Ag2ZnSiO4 (Pc), (10-1) surface, ending in O over Ag2ZnSi, from the bulk band edges
functional: hybrid DFT (HSE06)
VBM depth below vacuum: 7.19 eV

CuMg4O5(010) surface (C2/m), top layer CuMg4O5, then CuMg4O5, from the bulk band edges
functional: DFT (r2SCAN)
VBM depth below vacuum: 4.10 eV

Sr3GaP3(201) surface (Cmce), top layer Sr, then P, P, Sr and Ga, from the bulk band edges
functional: r²SCAN+rVV10
VBM depth below vacuum: 3.96 eV

Ag2ZnGeTe4(001) surface (I-4), top layer a half layer of AgZn, then 2 Te, from the bulk band edges
functional: hybrid DFT (HSE06)
VBM depth below vacuum: 4.46 eV

ZnIr2S4(110) surface (Fd-3m), top layer S, then Ir, from the bulk band edges
functional: DFT (r2SCAN)
VBM depth below vacuum: 5.93 eV

Rb2NaMnO4(100) surface (P21/m), top layer Na, then 2 O, from the bulk band edges
functional: r²SCAN+U
VBM depth below vacuum: 3.64 eV

Ag2VO(P2O7) (P21/c), (011) surface, ending in half a plane of O over half a plane of O and Ag2O, from the bulk band edges
functional: hybrid DFT (HSE06)
VBM depth below vacuum: 7.35 eV

diamond-cubic Ge (Fd-3m), (110) surface, ending in half a plane of Ge over Ge, from the bulk band edges
functional: DFT (r2SCAN)
VBM depth below vacuum: 4.87 eV
experiment: Ge (Fd-3m): ionisation energy = 4.74 eV (single crystal, cleaved surface after annealing at 450 K, p-type sample, photoelectric threshold)

InAs (indium(III) arsenide), (100) face, top layer a half layer of In, then As, from the bulk band edges
functional: hybrid DFT (HSE06)
VBM depth below vacuum: 4.87 eV
experiment: InAs (F-43m): ionisation energy = 5.3 eV (photoemission threshold)

Ba2Zn3As2O2 (I4/mmm), (103) surface, ending in half a plane of ZnO over BaZn, from the bulk band edges
functional: hybrid DFT (HSE06)
VBM depth below vacuum: 3.55 eV

BaAl4O7(31-1) surface (C2/c), top layer O (out of AlO), then a half layer of O, Al (out of AlO) and O, from the bulk band edges
functional: DFT (r2SCAN)
VBM depth below vacuum: 7.09 eV

La2MoO6(101) surface (I-42m), top layer La, then O, from the bulk band edges
functional: hybrid DFT (HSE06)
VBM depth below vacuum: 6.68 eV

CaMoO4 (I41/amd), (100) surface, ending in O over CaMoO2, from the bulk band edges
functional: hybrid DFT (HSE06)
VBM depth below vacuum: 8.91 eV

SiN2 (Pa-3), (100) surface, ending in N over Si, from the bulk band edges
functional: DFT (r2SCAN)
VBM depth below vacuum: 6.81 eV

AgZn2InTe4(101) surface (I-42m), top layer a half layer of Ag, then Te, from the bulk band edges
functional: hybrid DFT (HSE06)
VBM depth below vacuum: 5.47 eV

MgMnSe2(100) surface (P-4m2), top layer MgSe, then MnSe, from the bulk band edges
functional: hybrid DFT (HSE06)
VBM depth below vacuum: 6.65 eV